Simulation summary

At the PBEsol level, In2NAs in P3m1 shows a density of states N(E) averaged over approximately E_F ± 0.4 eV of 0.154 states/eV per atom.

At the r2SCAN level, LiScO2 (lithium scandate) in I4_1/amd (on the lattice of LiAlO2) shows an average nearest-neighbor distance of 1.931 Å and an avg. NN distance at the Sc site (6 neighbors) of 1.972 Å.

At the WC level, Mg3Zn3S2Se2Te2 in C2 shows a CBM effective mass of 0.15 m0.

According to AM05, inverse perovskite Sr3NSb (-2% biaxial strain in the (001) plane) has an atomic volume of 26.6 Å^3/atom.

At the PBEsol level, MgCo4Te2Se3 in P1 shows an atomic volume of 18.3 Å^3/atom.

At the r2SCAN level, Hf2ZrTi3N6 in C2/m (-1.6% uniaxial strain along [100]) shows an a-axis lattice constant of 5.325 Å, a b of 9.404 Å, a c-axis lattice parameter of 5.381 Å, a mass per unit volume of 8.837 g/cc, an average nearest-neighbor distance of 2.163 Å and a minimum distance from Hf to its nearest neighbors of 2.213 Å.

At the HSE06 level, In4BPSb4 in R3m shows an atomic volume of 30.4 Å^3/atom.

At the r2SCAN level, Zr2Ag3 in P4/nmm (-1% biaxial strain in the (100) plane) (remark: without LO-TO splitting) shows an ω_max(Γ) of 219 cm^-1.

At the r2SCAN level, Ag10InSn in C2/m (+1.5% biaxial strain in the (001) plane) (remark: without LO-TO splitting) shows an ω_max(Γ) of 158 cm^-1.

According to LDA, TaPd2 in Immm (-2.25% biaxial strain in the (100) plane) has a lowest q = 0 optical phonon frequency ν_opt (minus sign if imaginary) of 128.6 cm^-1.

At the r2SCAN level, Hf2AlN in P6_3/mmc (on the lattice of Ti2AlN) shows a basal-plane resistivity due to electron-phonon scattering at 300 K of 12.86 μΩ cm, a phonon-limited electrical resistivity ρ_c at 300 K of 17.94 μΩ cm, an electron-phonon coupling strength λ of 0.289 and an electronic MFP λ_e (T = 300 K) of 10.21 nm.

According to r2SCAN+D3(BJ)-ATM, SrCaAuSb in I-4m2 has a mixing energy relative to Sr2AuSb and Ca2AuSb in the Fm-3m structure of 15.61 meV per atom.